First-principles data

Task: estimate the derived from AMSET without the carriers' screening of phonons (r2SCAN's bands fitted to HSE06's, with spin-orbit coupling), and from the phonons' Boltzmann equation (r2SCAN+U) result for NaGaW2O8 (P2/c).
Answer: n-type zT_max at 900 K with κ_lat extrapolated from 300 K 0.054